Computed values

r2SCAN with half a core hole run on amorphous InGaZnO4 (a-InGaZnO4), O atom (neighbours Ga at 1.87 Å (which has 4 O), In at 2.07 Å (5 O), In at 2.13 Å (4 O); 3.26 Å from the defect) at an O vacancy (charge 0; the missing O was bonded to 2 In and 1 Ga; nearest metals In at 1.9 Å, In at 1.9 Å, Ga at 3.0 Å, In at 3.1 Å and Ga at 3.5 Å), broadened by 1 eV, energy scale aligned to the experimental peak of ZnO (remark: not checked against measurements; a learned potential made the glass) finished: σ_peak (O K-edge absorption, 1st of 3 peaks) = 0.91 Mb, absolute height of the 2nd of 3 peaks in the oxygen K-edge absorption spectrum = 0.85 Mb, oxygen K-edge X-ray absorption cross section at peak 3 of 3 = 0.64 Mb